First-principles data

Calculations on the C vacancy near the interface of a SiO2 layer on 4H-SiC(11-20) (6.9 Å past interface 1 into 4H-SiC, position bonded to 4 silicon atoms) with r2SCAN (remark: one site in one model; the same calculation in HSE06 missed its lab check) yield an effective correlation energy U (charge +1) of 0.20 eV, an effective correlation energy U (charge 0) of 1.00 eV and an effective correlation energy U (charge -1) of -0.03 eV.